Computed values

Q: What does ωB97X-D3(BJ) give for the gas-phase oxidative addition of H₂ to RhH(PF₃)₃ to form RhH₃(PF₃)₃?
A: The Hirshfeld stockholder charge of the first reactant's rhodium atom is -0.06 e, the second-reactant H-H bond length for the bond that reacts is 0.76 angstrom and the Mayer bond order of the reacting H–H bond in the second reactant is 1.00.

Task: estimate the ωB97X-D3(BJ) result for the gas-phase oxidative addition Rh(acac) + SiHCl3 → RhH(SiCl3)(acac) (acac: acetylacetonate) (remark: a ground state's spin is unsure).
Answer: Hirshfeld stockholder charge of the first reactant's rhodium atom 0.36 e

Q: What does ωB97X-D3(BJ) give for the gas-phase oxidative addition of HF to RhH(CO)₃ to form RhH₂F(CO)₃?
A: The Hirshfeld stockholder charge of the first reactant's rhodium atom is 0.07 e, the F–H bond length (reacting bond, second reactant) is 0.93 angstrom, the MBO(F–H) for the reacting bond in the second reactant is 0.97 and the q(F) (Hirshfeld, second reactant) is -0.22 e.